Simulation summary

compound & symmetry & theory & remark & formation energy per atom [eV/atom] & experiment \\
\hline
GaAl3PBi3 & Cm & rMS-RPBEl & - & -0.03 & - \\
MnP-type CoAs & - & GGA-PBEsol & - & -0.36 & formation enthalpy = -40.6 kJ/mol (298.15 K) \\
In7Sn3 & C2/m & BEEF-vdW & - & 0.02 & - \\
W2Mo2SSe7 & P3m1 & rVV10 & - & -0.57 & - \\
Ga5N3Sb2 & R3m & LDA & doubtful: it includes the strain energy of another functional's geometry & -0.31 & - \\
Zr6CuSi2 & P-62m & optB88-vdW & - & -0.48 & - \\
Au2ZnSnTe4 & I-4 & PET-OMAD-S (machine-learned potential) & - & -0.10 & - \\
HfTi2InB & #123 & GGA-PBEsol & - & -0.41 & - \\
AlB7P8 & #156 & GGA-PBEsol & - & -0.30 & - \\
CaAl2Te4 & #97 & r²SCAN & - & -0.92 & - \\
Mo2S3Te & #6 & r2SCAN+D3(BJ) & - & -0.85 & - \\
ZnSc2Hf & #123 & HSE & - & -0.18 & - \\
Al3BNP3 & #8 & LAK & doubtful: it includes the strain energy of another functional's geometry & -0.49 & - \\
RePd2PtO6 & #65 & r2SCAN+rVV10 & doubtful: it includes the strain energy of another functional's geometry & -0.72 & - \\
AgInGeSe4 & #82 & r²SCAN & - & -0.45 & - \\
Ta4CuPtAl4 & Amm2 & r²SCAN & - & -0.38 & - \\
La2AlGa & #38 & MACE-MPA-0 (machine-learned potential) & - & -0.49 & - \\
PdAu5 & #65 & GGA-PBEsol & - & -0.06 & - \\
MgCuAgHfTe4 & #82 & optB86b-vdW & doubtful: it includes the strain energy of another functional's geometry & -0.37 & - \\
RbKLi2Se2 & #99 & GGA-PBEsol & - & -1.21 & - \\
CsNO2 & Amm2 & PBEsol+D3 & - & -1.09 & CsNO2 (Pm-3m): formation enthalpy = -85 kcal/mol (298 K) \\
Mg2NbAg3 & P4/mmm & BEEF-vdW & - & 0.02 & - \\
CaSiSeO6 & P312 & SevenNet-0 (machine-learned potential) & - & -1.96 & - \\
Ti2C & #60 & LAK & - & -0.66 & - \\
CsKLiP & #160 & PET-OMat-S (machine-learned potential) & - & -0.32 & - \\
Ag3AsS4 & #31 & PET-OMAD-S+D3(BJ) (machine-learned potential) & - & -0.11 & - \\
IrCuIn2 & #47 & GGA-PBEsol & - & 0.02 & - \\
ScClIBr & #5 & r2SCAN+D3(BJ) & - & -2.12 & - \\
ZrNbVN3 & P-3m1 & MS-PBEl & - & -1.13 & - \\
MgZn3S3Se & #160 & r²SCAN & - & -1.11 & - \\
MgHfIrGa & F-43m & r²SCAN & - & -0.61 & - \\
Mg3Cd & #221 & MACE-MPA-0 (machine-learned potential) & - & -0.06 & Mg3Cd (D019, P63/mmc): formation enthalpy = -0.058 eV/atom \\